r2SCAN+rVV10 and r2SCAN predicts that ferrielectric CuInP₂S₆ (remark: signs depend on the cell's orientation) has an e31 component of the piezoelectric stress tensor of -0.02 C/m2, an e32 component of the piezoelectric stress tensor of -0.03 C/m2, an e33 component of the piezoelectric stress tensor of 0.32 C/m2 and an e35 component of the piezoelectric stress tensor of 0.05 C/m2. r2SCAN+rVV10 and r2SCAN predicts that the copper magnesium indium telluride CuMgInTe₃ (Cm) (remark: signs depend on the cell's orientation) has an e31 component of the piezoelectric stress tensor of 0.02 C/m2, an e32 component of the piezoelectric stress tensor of 0.03 C/m2, an e33 component of the piezoelectric stress tensor of -0.06 C/m2 and an e35 component of the piezoelectric stress tensor of -0.04 C/m2. r2SCAN+rVV10 and r2SCAN predicts that TlAgTeO₃ (Iba2) (remark: signs depend on the cell's orientation) has an e15 component of the piezoelectric stress tensor of 0.03 C/m2, an e24 component of the piezoelectric stress tensor of -0.04 C/m2, an e31 component of the piezoelectric stress tensor of -0.24 C/m2, an e32 component of the piezoelectric stress tensor of -0.01 C/m2 and an e33 component of the piezoelectric stress tensor of -1.02 C/m2. r2SCAN+U and HSE06 predicts that the magnesium titanium vanadium oxide MgTi₂VO₆ (R3) (remark: signs depend on the cell's orientation) has an e11 component of the piezoelectric stress tensor of 0.39 C/m2, an e14 component of the piezoelectric stress tensor of 0.11 C/m2, an e15 component of the piezoelectric stress tensor of 2.36 C/m2, an e22 component of the piezoelectric stress tensor of 0.68 C/m2, an e31 component of the piezoelectric stress tensor of 0.92 C/m2 and an e33 component of the piezoelectric stress tensor of 1.81 C/m2. r2SCAN predicts that ordered RuAs₁.₅P₀.₅ (Pm) (remark: signs depend on the cell's orientation) has an e11 component of the piezoelectric stress tensor of -0.04 C/m2, an e12 component of the piezoelectric stress tensor of -0.09 C/m2, an e13 component of the piezoelectric stress tensor of -0.05 C/m2, an e15 component of the piezoelectric stress tensor of 0.00 C/m2, an e24 component of the piezoelectric stress tensor of -0.07 C/m2 and an e26 component of the piezoelectric stress tensor of -0.11 C/m2. r2SCAN+U and HSE06 predicts that the aluminum chromium vanadium oxide AlCr₂VO₆ (R3) (remark: signs depend on the cell's orientation) has an e11 component of the piezoelectric stress tensor of 0.23 C/m2, an e14 component of the piezoelectric stress tensor of 0.04 C/m2, an e15 component of the piezoelectric stress tensor of 0.07 C/m2, an e22 component of the piezoelectric stress tensor of -0.12 C/m2, an e31 component of the piezoelectric stress tensor of -0.45 C/m2 and an e33 component of the piezoelectric stress tensor of -0.17 C/m2. r2SCAN and HSE06 gives Co₃VSe₂S₂ (Cmm2) (remark: signs depend on the cell's orientation) an e15 component of the piezoelectric stress tensor of 0.03 C/m2, an e24 component of the piezoelectric stress tensor of 0.05 C/m2, an e31 component of the piezoelectric stress tensor of 0.07 C/m2, an e32 component of the piezoelectric stress tensor of 0.01 C/m2 and an e33 component of the piezoelectric stress tensor of -0.02 C/m2. r2SCAN and HSE06 predicts that the gold fluoride AuF₄ (Fdd2) (remark: signs depend on the cell's orientation) has an e15 component of the piezoelectric stress tensor of 0.02 C/m2, an e24 component of the piezoelectric stress tensor of 0.04 C/m2, an e31 component of the piezoelectric stress tensor of -0.12 C/m2, an e32 component of the piezoelectric stress tensor of -0.14 C/m2 and an e33 component of the piezoelectric stress tensor of -0.17 C/m2. r2SCAN gives the copper magnesium rhodium fluoride CuMgRhF₆ (P4₂nm) (remark: signs depend on the cell's orientation) an e15 component of the piezoelectric stress tensor of -0.47 C/m2, an e31 component of the piezoelectric stress tensor of 0.03 C/m2 and an e33 component of the piezoelectric stress tensor of 0.48 C/m2. r2SCAN predicts that Ga2Se2S (Cc) (remark: signs depend on the cell's orientation) has an e11 component of the piezoelectric stress tensor of 0.13 C/m2, an e12 component of the piezoelectric stress tensor of 0.05 C/m2, an e13 component of the piezoelectric stress tensor of -0.05 C/m2, an e15 component of the piezoelectric stress tensor of 0.06 C/m2, an e24 component of the piezoelectric stress tensor of 0.09 C/m2 and an e26 component of the piezoelectric stress tensor of 0.00 C/m2. r2SCAN predicts that ZnSiAsP (Cc) (remark: signs depend on the cell's orientation) has an e31 component of the piezoelectric stress tensor of 0.13 C/m2, an e32 component of the piezoelectric stress tensor of -0.12 C/m2, an e33 component of the piezoelectric stress tensor of 0.00 C/m2 and an e35 component of the piezoelectric stress tensor of -0.01 C/m2. r2SCAN gives YSiF7 (P21) (remark: signs depend on the cell's orientation) an e34 component of the piezoelectric stress tensor of 0.01 C/m2 and an e36 component of the piezoelectric stress tensor of -0.01 C/m2. r2SCAN predicts that the indium tin oxide In₄Sn₃O₁₂ (P1) (remark: signs depend on the cell's orientation) has an e11 component of the piezoelectric stress tensor of 0.20 C/m2, an e12 component of the piezoelectric stress tensor of 0.17 C/m2, an e13 component of the piezoelectric stress tensor of 0.18 C/m2, an e14 component of the piezoelectric stress tensor of -0.09 C/m2, an e15 component of the piezoelectric stress tensor of 0.00 C/m2 and an e16 component of the piezoelectric stress tensor of 0.01 C/m2. r2SCAN+rVV10 and r2SCAN predicts that wurtzite GaSb (remark: signs depend on the cell's orientation) has an e15 component of the piezoelectric stress tensor of 0.06 C/m2, an e31 component of the piezoelectric stress tensor of 0.09 C/m2 and an e33 component of the piezoelectric stress tensor of -0.29 C/m2. r2SCAN and HSE06 predicts that AgZn₃(CO₃)₄ (C2) (remark: signs depend on the cell's orientation) has an e14 component of the piezoelectric stress tensor of -0.04 C/m2, an e16 component of the piezoelectric stress tensor of 0.11 C/m2, an e21 component of the piezoelectric stress tensor of 0.17 C/m2, an e22 component of the piezoelectric stress tensor of 0.03 C/m2, an e23 component of the piezoelectric stress tensor of 0.31 C/m2 and an e25 component of the piezoelectric stress tensor of -0.10 C/m2. r2SCAN gives La2Ti2O7 (P21) (remark: signs depend on the cell's orientation) an e14 component of the piezoelectric stress tensor of -0.19 C/m2, an e16 component of the piezoelectric stress tensor of -1.00 C/m2, an e21 component of the piezoelectric stress tensor of -1.49 C/m2, an e22 component of the piezoelectric stress tensor of -4.24 C/m2, an e23 component of the piezoelectric stress tensor of 0.00 C/m2 and an e25 component of the piezoelectric stress tensor of -0.06 C/m2. r2SCAN predicts that BaAg2SiS4 (I222) (remark: signs depend on the cell's orientation) has an e14 component of the piezoelectric stress tensor of 0.02 C/m2, an e25 component of the piezoelectric stress tensor of -0.19 C/m2 and an e36 component of the piezoelectric stress tensor of 0.06 C/m2. r2SCAN+rVV10 and r2SCAN gives SrLaSbTe (R3m) (remark: signs depend on the cell's orientation) an e15 component of the piezoelectric stress tensor of -0.10 C/m2, an e22 component of the piezoelectric stress tensor of 0.08 C/m2, an e31 component of the piezoelectric stress tensor of -0.01 C/m2 and an e33 component of the piezoelectric stress tensor of 0.03 C/m2. r2SCAN gives Li₈N₂Se (I4₁md) (remark: signs depend on the cell's orientation) an e15 component of the piezoelectric stress tensor of 0.61 C/m2, an e31 component of the piezoelectric stress tensor of 0.27 C/m2 and an e33 component of the piezoelectric stress tensor of -0.13 C/m2. r2SCAN predicts that KH₄C₂PO₆ (P2₁) (remark: signs depend on the cell's orientation) has an e34 component of the piezoelectric stress tensor of 0.12 C/m2 and an e36 component of the piezoelectric stress tensor of -0.04 C/m2.